{"formula": "CaCrO3", "sg": "Pnma", "xc": "r2SCAN+U", "lead of parallel spins over the best other order [meV per magnetic atom]": -13}
{"formula": "LuMoO4", "sg": "P2/c", "xc": "r2SCAN0", "lead of parallel spins over the best other order [meV per magnetic atom]": -5.2}